| Crystal | Space group | Method | Exfoliation energy [meV/Å²] | Exfoliation energy [meV/atom] | Layer ionisation energy [eV] | Layer electron affinity [eV] |
|---|---|---|---|---|---|---|
| CuI | P4/nmm | r2SCAN+rVV10 | 16.7 | 69 | 4.90 | 2.30 |